Computed values

NaLi2YSb2 (space group P-3m1); MACE-MPA-0 (machine-learned potential); lowest optical phonon frequency at Γ (imaginary shown as negative): 86.99 1/cm
cubic Hf1 Mn4 Zr1 (space group F-43m); DFT (r2SCAN); average DOS within approximately ±0.2 eV of the Fermi level: 0.918 states/eV per atom; DOS spin polarization near EF: 57.39 %; highest spin magnetic moment among all atomic sites: 1.696 Bohr magnetons
MgO (space group P3m1); hybrid DFT (HSE06); computed Eg: 5.11 eV [observed: MgO (Fm-3m): band gap 7.6 eV]
orthorhombic Pt5 Ru1 (space group Cmmm); MACE-MPA-0 (machine-learned potential); modulus of rigidity (Hill average): 85.46 GPa; Young's modulus E in the Hill approximation: 231.4 GPa; Poisson's ratio (Voigt–Reuss–Hill average): 0.354; vL (polycrystal): 4.406 km s⁻¹; vt (polycrystal): 2.096 km s⁻¹; ΘD (elastic): 282.6 K
trigonal C1 N3 Nb1 W3 (space group P3m1); DFT-LDA; computed Eg: 0.00 eV
Cd6SeS3Te2 (space group C2), +2.4% shear strain between [100] and [010]; hybrid DFT (HSE06); lowest optical phonon frequency at Γ (imaginary shown as negative): 39.84 1/cm
tetragonal As1 Na3 Se4 (space group I-42m), in the Na3SbSe4 lattice; DFT (PBEsol); computed smallest direct gap: 1.519 eV
half-Heusler TiCoSb (space group F-43m), +2.4% biaxial strain in the (001) plane; DFT-LDA; energy relative to the unstrained structure: 17.22 meV per atom; average in-plane stress (σxx + σyy)/2 (tensile > 0): 7.422 GPa
tetragonal Cl5 Cs2 S1 Ta1 (space group I4mm); N12 (remark: doubtful: it includes the strain energy of another functional's geometry); E_f: -1.57 eV/atom
rhombohedral Cl6 Cs1 La1 Na2 (space group R3); DFT-LDA (remark: doubtful); directional harmonic mean hole mass ⟨1/mh*⟩⁻¹: 2.358 m_e
CsLaTe2 (space group R3m); DFT (PBEsol); E_f: -1.44 eV/atom
hexagonal Al3 In1 S4 (space group P63mc); DFT-LDA; volume: 21.7 Å^3/atom
Cd3Mg2SSe4 (space group R3m); hybrid DFT (HSE06); volume: 27.2 Å^3/atom
rhombohedral Hg2 Mg2 S5 Zn1 (space group R3m); DFT (PBEsol); lowest optical phonon frequency at Γ (imaginary shown as negative): 21.56 1/cm
monoclinic As1 Bi1 P2 Sc4 (space group P2/m); SCAN+rVV10; computed Eg: 0.00 eV
trigonal Cd1 Mg1 Mn4 Te6 (space group P3m1), in the MgCdZn4Te6 lattice; MS0; highest spin magnetic moment among all atomic sites: 4.474 Bohr magnetons